Calculations on lanthanum copper oxide (La4CuO7) in C2/m (at 5 GPa) with WC yield a density of states within about 0.4 eV of the Fermi energy of 0.062 states/eV per atom.
Calculations on Zr2Pt2Te3Se5 in Pm with DFT-LDA yield a density of states within about 0.4 eV of the Fermi energy of 0.226 states/eV per atom.